Computed values

Ta2PtAg3 (space group R-3m, rhombohedral) | GGA-PBEsol | B0 183 GPa
Zr2Sn (space group I4/mcm, tetragonal) | r²SCAN | phonon contribution to the basal-plane electrical resistivity at 300 K 41.27 micro-ohm cm | phonon-limited resistivity along the c axis at 300 K 18.64 micro-ohm cm | dimensionless electron–phonon coupling λel-ph 0.260 | average distance an electron travels between collisions at 300 K 8.379 nm
MoPt (space group P4/mmm) | optB88-vdW | DOS near EF (about ±0.2 eV) 0.958 states/eV per atom | mean carrier speed at the Fermi energy 4.300 10⁵ m/s
MgAg2GeS4 (space group I-42m, tetragonal) | PET-OMAD-S (machine-learned potential) | volume 21.8 A^3/atom